DFT results

Compound & Symmetry & System & Method & Remark & Result \\
\hline
sapphire (Al$_2$O$_3$) & - & Bi at the Al position, μ$_{tot}$(q = 0) = 0 μB, μ$_{tot}$(q = -1) = 1 μB & DFT-r2SCAN & such energies were too low in their lab check & optical ionization energy (vertical) for electron detrapping from charge -1 2.37 eV; photon energy of vertical emission on hole capture at charge -1, if radiative 4.78 eV \\
wurtzite beryllium oxide & - & B_{Be} center, net magnetization 1 μB (q = -2), 0 μB (q = -3), metastable geometry for q = -2 & DFT-HSE06 & one charge is never the lowest (negative U); such energies were too low in their lab check & optical ionization energy (vertical) for electron detrapping from charge -3 4.11 eV; photon energy of vertical emission on hole capture at charge -3, if radiative 5.45 eV \\
HZO & Pc & Rh_{Hf} center, net magnetization 1 μB (q = -4), 0 μB (q = -5), metastable geometry for q = -5 & DFT-HSE06 & it has rearranged away from the named sites; one charge is never the lowest (negative U); such energies were too low in their lab check & optical ionization energy (vertical) for electron detrapping from charge -5 1.67 eV \\
β-Ga2O3 & C2/m & Hf on Ga's site next to a vacancy of O, on the Ga site with 6 O neighbours at a mean 2.00 Å and the O site with 3 Ga neighbours at a mean 1.87 Å, net spin 1 μB at charge +2 and 0 μB at charge +1, in a metastable form at charge +2 & DFT-r2SCAN & one charge is never the lowest (negative U); the pair isn't bound at some charges; the host also self-traps holes; such energies were too low in their lab check & vertical photoionization energy for hole emission from charge state +2 2.02 eV \\